compound, system, functional, remark, shortest nonbonded distance from adsorbate C to surface O [Å], largest change in C-F bond length on adsorption [Å]
CF2 adsorbed on AlN(0001) with OH on 3/4 of the top Al atoms and H2O on the remaining 1/4, "intact molecule, surface coverage 1.00 nm^-2", r2SCAN+rVV10, "the slab has an unscreened polarization field; the surface is metastable, as it has a lower form; at best metastable, as a reacted form is lower in r2SCAN+rVV10", 2.24, 0.014